DFT results

r²SCAN+U shifted to the HSE06 gap run on CaF6V in P-1, triclinic finished: index of refraction at 60° to the b-axis for a wavelength of 589 nm = 1.51, principal refractive index at 589 nm (27° from a) = 1.52, refractive index (589 nm, 41° from c) = 1.53